compound, symmetry, method, remark, formation energy referenced to the P4/nmm phases of RbMgAs and RbMgBi [meV per atom]
Rb4Mg4BiAs3, I4mm, CAM-B3LYP, doubtful: it includes the strain energy of another functional's geometry, 15.33